SevenNet-0+D3(BJ) (machine-learned potential) run on Sb2STe2 (R3m), biaxially strained by +1.5% in the (0001) plane finished: average volume per atom = 29.0 Å³ per atom